Calculated properties

crystal; symmetry; system; expt.; functional; remark; result
BaMgPSbSr; Cmc2_1; -; -; r²SCAN+rVV10 and r²SCAN; signs depend on the cell's orientation; "piezoelectric constant d15 -0.7 pC/N; piezoelectric constant d24 25.0 pC/N; piezoelectric constant d31 -5.7 pC/N; piezoelectric constant d32 14.8 pC/N; piezoelectric constant d33 -5.3 pC/N"
As4IKO6; P6/mmm; -; -; r²SCAN and r²SCAN+rVV10; -; "high-frequency relative permittivity 4.10; ionic dielectric constant 6.01; RI 2.02; Δn 0.381; sub-gap reflectivity R 0.115; electronic polarizability volume 26.3 Å³ per formula unit"
Mn3PtS8; R-3m; at 300 K; -; r²SCAN+rVV10; -; "50% quantile of the κ_L-weighted phonon frequency distribution 61 cm-1; 90% quantile of the κ_L-weighted phonon frequency distribution 116 cm-1"
CsFeMo2O8; P-3; -; -; r²SCAN+U; -; "1D u_rms(Cs) at 298 K 0.151 Å; 1D u_rms(Fe) at 298 K 0.111 Å; 1D u_rms(Mo) at 298 K 0.109 Å; 1D u_rms(O) at 298 K 0.148 Å"
calcium-ferrite-type CaGa2O4; Pnma; electrons; -; r²SCAN+SOC; -; "S at carrier concentration 1e+18 cm⁻³ and T = 900 K -493 uV/K; S at carrier concentration 1e+19 cm⁻³ and T = 900 K -298 uV/K; S at carrier concentration 1e+20 cm⁻³ and T = 900 K -125 uV/K"
calcite-type gallium borate; R-3c; -; -; DFT (r2SCAN); -; "dE_g/dT at 300 K -1.06 meV/K; zero-point renormalisation (ZPR) of E_g -758 meV; band gap renormalization at 300 K -919 meV; ΔE_g (0 K → 300 K) -161 meV; isotropic average of the electronic dielectric tensor 3.50"
Be2SSe; I-42d; -; -; hybrid DFT (HSE06); -; "high-frequency relative permittivity 5.26; RI 2.29; Δn 0.001; sub-gap reflectivity R 0.154; electronic polarizability volume 8.82 Å³ per formula unit"
ditungsten carbide (W2C); Pbcn; at 300 K; W2C (hexagonal): thermal conductivity 30.1 W/(m K), thermal conductivity 29.31 W/(m K); DFT (r2SCAN); "metallic, and in good metals electrons carry most of the heat; the lattice part leaves out scattering by electrons, so may be too high"; "Wiedemann–Franz electronic thermal conductivity at 300 K 22 W m⁻¹ K⁻¹; lattice thermal conductivity (κ_l) along [100] 16 W m⁻¹ K⁻¹; κ_ph ∥ b 18 W m⁻¹ K⁻¹; c-axis lattice thermal conductivity 20 W m⁻¹ K⁻¹"
vanadomalayaite (CaO5SiV); -; -; -; r²SCAN+U and HSE06; has imaginary modes; "high-frequency relative permittivity 4.14; RI 2.03; Δn 0.331; sub-gap reflectivity R 0.116; electronic polarizability volume 11.0 Å³ per formula unit; wavenumber of the highest-lying longitudinal polar phonon 1024 cm-1"
O6RuSrV; P3; -; -; DFT (r2SCAN); -; "1D u_rms(Sr) at 298 K 0.096 Å; 1D u_rms(Ru) at 298 K 0.076 Å; 1D u_rms(V) at 298 K 0.083 Å; 1D u_rms(O) at 298 K 0.097 Å"
rock-salt CaS; Fm-3m; at 300 K; -; DFT (r2SCAN); -; "50% quantile of the κ_L-weighted phonon frequency distribution 132 cm-1; 90% quantile of the κ_L-weighted phonon frequency distribution 212 cm-1"
MnO6Y2Zn; P2_1/c; at 300 K; -; r²SCAN+U; -; "frequency at which the normalised accumulated lattice thermal conductivity for 100 nm crystallites reaches 50% 84 cm-1; frequency at which the normalised accumulated lattice thermal conductivity for 100 nm crystallites reaches 90% 256 cm-1"